Calculated properties

When KNaCa₂Cl₂Br₄ in Amm2 is calculated with r²SCAN, the mean Na–neighbor distance (8 nearest neighbors) is 3.230 Å.